Simulation summary

[r2SCAN+rVV10 shifted to the HSE06 gap] VBa3BS7 in Pnma: refractive index along the a axis at 589 nm = 2.46, index of refraction along b at a wavelength of 589 nm = 2.62, index of refraction for c-polarized light (589 nm) = 2.61
[r2SCAN+rVV10 shifted to the HSE06 gap] C17H15N3O3 in Cc: 589 nm refractive index for polarization 9° off the c-axis = 1.79, index of refraction along b at a wavelength of 589 nm = 1.83, index of refraction at 589 nm approximately perpendicular to the bc-plane = 2.08
[r2SCAN shifted to the HSE06 gap] PuHgO4 in P21/c: 589 nm refractive index for polarization 30° off the c-axis = 2.05, index of refraction along b at a wavelength of 589 nm = 2.23, refractive index at 589 nm in a direction 52° from the a axis = 2.56
[r2SCAN+rVV10 shifted to the HSE06 gap] C2H9AsN4O4S in P-1: refractive index at 589 nm in a direction 44° from the a axis = 1.56, refractive index for 589 nm light polarised at an angle of 32° to the b-axis = 1.80, 589 nm refractive index for polarization 48° off the c-axis = 1.84
[r2SCAN+rVV10 shifted to the HSE06 gap] CeOBr2 in P63/mmc: ordinary-ray index of refraction at a wavelength of 589 nm = 3.68, index of refraction for c-polarized light (589 nm) = 3.22
[r2SCAN shifted to the HSE06 gap] PuLiS2 in R-3m: ordinary-ray index of refraction at a wavelength of 589 nm = 3.23, index of refraction for c-polarized light (589 nm) = 2.51
[r2SCAN+rVV10 shifted to the HSE06 gap] Na8OI3Br3 in R-3m: ordinary-ray index of refraction at a wavelength of 589 nm = 1.71, index of refraction for c-polarized light (589 nm) = 1.72
[r2SCAN shifted to the HSE06 gap] Ti2CeO6 in C2/c: refractive index at 589 nm in a direction 48° from the a axis = 2.44, index of refraction along b at a wavelength of 589 nm = 2.51, 589 nm refractive index for polarization 23° off the c-axis = 2.62
[r2SCAN shifted to the HSE06 gap] HfAlCuS4 in Imma: refractive index along the a axis at 589 nm = 3.07, index of refraction along b at a wavelength of 589 nm = 3.12, index of refraction for c-polarized light (589 nm) = 3.02
[r2SCAN+rVV10 shifted to the HSE06 gap] C12H11NO7 in P-1: refractive index at 589 nm in a direction 29° from the a axis = 1.56, 589 nm refractive index for polarization 45° off the c-axis = 1.82, 589 nm refractive index for polarization 47° off the c-axis = 1.93
[r2SCAN+rVV10 shifted to the HSE06 gap] Cs5Tc2N6 in C2/c: index of refraction along b at a wavelength of 589 nm = 2.13, refractive index along the a axis at 589 nm = 2.35, RI (λ = 589 nm, ⊥ ab plane) = 2.55
[r2SCAN+rVV10 shifted to the HSE06 gap] Bi2SrTe4 in Cmcm: refractive index along the a axis at 589 nm = 5.70, index of refraction along b at a wavelength of 589 nm = 5.69, index of refraction for c-polarized light (589 nm) = 5.59